Calculated properties

When Ta2Ni3B2 (Cmmm) is calculated with r2SCAN meta-GGA, the bandwidth of hyperbolic dispersion is 0.00 eV and the mean ε2 over 800–2500 nm (interband only, no Drude term) is 45.
We ran r2SCAN+rVV10 on hexagonal tantalum diselenide (#186) and found that its bandwidth of hyperbolic dispersion is 0.53 eV and its mean ε2 over 800–2500 nm (interband only, no Drude term) is 14.